Task: estimate the PET-OMat-S (machine-learned potential) result for ordered Pt2Ge0.5Si0.5 (P4/mmm, tetragonal) (remark: without LO-TO splitting).
Answer: maximum zone-center phonon frequency (no LO-TO splitting) 372 cm-1